1. CuMgInTe3 in Cm, #8, (010) surface plane: r²SCAN+rVV10 surface energy 0.46 J/m²
2. KVO3 in Pbcm, #57, (010) surface plane: r²SCAN+rVV10 surface energy 0.44 J/m²
3. MgNiSiO4 in Pnma, (100) surface: r²SCAN+U surface energy 1.07 J/m²
4. V3SiN in Cmcm, #63, (130) surface plane: r²SCAN+rVV10 surface energy 1.90 J/m²
5. ScSbTe3 in P21/m, #11, (001) surface plane: r²SCAN+rVV10 surface energy 0.14 J/m²
6. Mg16CdAl12 in I-43m, #217, (100) surface plane: DFT (r2SCAN) surface energy 0.74 J/m²
7. BaCuTe2 in P4/nmm, #129, (113) surface plane: DFT (r2SCAN) surface energy 0.33 J/m²
8. ordered PbZr0.75Ti0.25O3 in Pm, #6, (010) surface plane: DFT (r2SCAN) surface energy 1.24 J/m²
9. Ce3B2N4 in Immm, #71, (101) surface plane: DFT (r2SCAN) surface energy 1.47 J/m²
10. Aurivillius-phase SrBi2Ta2O9 in Cmc21, #36, (110) surface plane: DFT (r2SCAN) surface energy 1.08 J/m²
11. HgBiP in P3m1, #156, (01-11) surface plane: r²SCAN+rVV10 surface energy 0.49 J/m²
12. Mg8Hg8Zn16OS31 in Cm, #8, (11-1) surface plane: DFT (r2SCAN) surface energy 0.46 J/m²
13. Rh, (100) surface plane: r²SCAN+rVV10 surface energy 3.08 J/m²
14. BaAg2GeS4 in I-42m, #121, (001) surface plane: r²SCAN+rVV10 (remark: may be polar) surface energy 0.87 J/m²
15. Bi3SbS6 in P21/m, #11, (20-1) surface plane: r²SCAN+D4 surface energy 0.32 J/m²
16. TlAg2GaTe4 in I-4, #82, (121) surface plane: r²SCAN+rVV10 surface energy 0.44 J/m²